[DFT (PBE)] barium boride (Pm3̄m): a-axis length = 4.266 Å [experiment: a = 4.271 Å (CaB6 type, 300 K, X-ray diffraction)]
[vdW-DF2] cubic GaV₄S₈: formation energy per atom = -1.00 eV/atom